First-principles data

| formula | space group | system | theory | result |
|---|---|---|---|---|
| NaGe2VO6 | C2/c | (110) surface, ending in O over VO | r²SCAN+U | surface energy 0.87 J/m² |
| SrMg<sub>3</sub>SiN<sub>4</sub> | I4<sub>1</sub>/a | Mg vacancy, 16f site at (0.02, 0.41, 0.56), most favorable growth conditions for the defect | r²SCAN with HSE06 band edges | formation energy with Fermi level at valence band top (charge +4) 1.44 eV; formation energy with Fermi level at valence band top (charge +3) 2.07 eV; formation energy with Fermi level at valence band top (charge +2) 2.76 eV; formation energy with Fermi level at valence band top (charge -1) 5.11 eV; formation energy with Fermi level at valence band top (charge -2) 6.34 eV |